Calculated properties

bare W(100), recoil ejection of W from the surface, kick along the outward normal to the W atom, which has 9 W-W bonds to the surface and is outermost, 0.80 nm² cell at 0 K by r2SCAN meta-GGA => mean length of its W-W bonds to the surface (before the kick) 2.90 Å, q(W) of the kicked atom (Bader partitioning, before recoil) -0.13 e, mean Bader charge ⟨q_W⟩ of its bonding partners before the recoil -0.02 e